interstitial O atom in the vicinity of the a-HfO2/a-SiO2 interface, 1.0 Å into the amorphous HfO2 from interface 2, bonded to 2 Hf + 1 O at charge +2, bonded to 2 Hf + 1 Si at charge -2 by HISS (remark: one site in one model; shallow levels aren't counted; the defect moves or rebonds away from this site) => preferred charge state for a Fermi level at the valence band top of amorphous HfO2 2 e, stable charge state at the CBM of amorphous HfO2 -2 e
interstitial O near the interface of amorphous HfO2 on amorphous Al2O3, 3.2 Å into the amorphous HfO2 from interface 2, bonded to 1 Al + 1 Hf + 1 O at charge +2, bonded to 1 Al + 2 Hf at charge -2 by HISS (remark: one site in one model; shallow levels aren't counted; includes a wider rearrangement of the stack; its depth differs with its charge) => preferred charge state for a Fermi level at the valence band top of amorphous HfO2 2 e, stable charge state at the CBM of amorphous HfO2 -2 e